Computed values

| Compound | Space group | Method | Result |
|---|---|---|---|
| FePd₆Zn₂ | P4₂/mnm, tetragonal | r2SCAN meta-GGA | d_NN(Fe–Pd) 2.53 Å; d_NN(Pd–Zn) 2.61 Å |
| C₁₀H₁₂N₄OS | P1̄, triclinic | r2SCAN+rVV10 shifted to the HSE06 gap | threshold energy for direct absorption of 1 per micrometer 4.56 eV; computed excess of the optical onset over the energy gap 0.23 eV; threshold energy for direct absorption of 10 per micrometer 4.77 eV; linear absorption coefficient (direct transitions, 589 nm) 0.00 per μm; ideal PCE at 0.5 μm absorber thickness (direct transitions only) 0.0 % |
| K₂(NO₂)(NO₃) | P1, triclinic | HSE06 hybrid DFT | computed E_g 4.30 eV |
| FePt6Au | P4/mmm | r2SCAN meta-GGA | N(E_F) including spin-orbit coupling 0.81 per eV per atom |
| MgMn6O12 | Cc | r2SCAN+U | electron effective mass for density of states calculations 10 m0; N_c at 300 K 7.9e+20 cm⁻³; separation between the lowest conduction band and the next one of the same spin 0.01 eV; hole effective mass m_p* 10 m0; m_dh* 11 m0; valence band effective density of states N_v at 300 K 9.4e+20 cm⁻³ |
| SrYAg₂ | Amm2, orthorhombic | r2SCAN meta-GGA | Sr 4d PDOS at E_F (states/eV/Sr atom) 0.57; Y 4d PDOS at E_F (states/eV/Y atom) 1.08; Ag 4d PDOS at E_F (states/eV/Ag atom) 0.029 |
| K₂MnGeBr₆ | R3̄, rhombohedral | r2SCAN+U+rVV10 shifted to the HSE06 gap | refractive index extrapolated to infinite wavelength 2.05; optical dielectric constant 4.19; n at 589 nm 2.16; optical birefringence (λ → ∞) 0.029; refractive-index anisotropy at 589 nm 0.030; Abbe coefficient 12 |
| Pt₅Au₃ | Cmmm, orthorhombic | r2SCAN meta-GGA | bare plasma frequency ω_pl 5.69 eV; v_F,rms 4.70 ×10⁵ m/s; resistivity–mean free path product (ρλ) 8.43 ×10⁻¹⁶ Ω m²; minimum plasma frequency 5.55 eV; maximum plasma energy ħω_p 5.78 eV; electrical resistivity times electron mean free path (ρ·λ) for transport along the best axis 8.08 ×10⁻¹⁶ Ω m² |
| Ca₂Pt₃InGa₄ | P4̄m2, tetragonal | r2SCAN meta-GGA | color coordinate L* 83; a* 1; yellowness (b*) 9; C* 9 |
| Cs₃Bi₂PuTe₆ | C2/m, monoclinic | r2SCAN+rVV10 | average QTAIM atomic volume of Cs 40.7 Å³; average QTAIM atomic volume of Bi 27.0 Å³; average QTAIM atomic volume of Pu 24.0 Å³; average QTAIM atomic volume of Te 47.9 Å³ |
| LaCuSi | P6̄m2, hexagonal | r2SCAN meta-GGA | average QTAIM atomic volume of La 22.5 Å³; average QTAIM atomic volume of Cu 18.2 Å³; average QTAIM atomic volume of Si 23.5 Å³ |
| FeCu₄Zn₅ | P4/mmm, tetragonal | r2SCAN meta-GGA | d_NN(Cu–Zn) 2.56 Å; d_NN(Fe–Zn) 2.62 Å |
| Sc2TaRu3 | Cmmm | r2SCAN meta-GGA | average QTAIM atomic volume of Sc 9.8 Å³; average QTAIM atomic volume of Ta 13.7 Å³; average QTAIM atomic volume of Ru 21.0 Å³ |
| Ba₂CaBi₂CuF₁₄ | C2/c, monoclinic | r2SCAN+U | magnetic moment at the Cu site 0.80 μ_B |
| BaNiZrS₃ | Cmcm, orthorhombic | r2SCAN meta-GGA | volume 20.7 Å³ per atom |
| CeScBr₅ | P2₁/m, monoclinic | r2SCAN+rVV10 | d_NN(Sc–Br) 2.77 Å; d_NN(Ce–Br) 3.00 Å |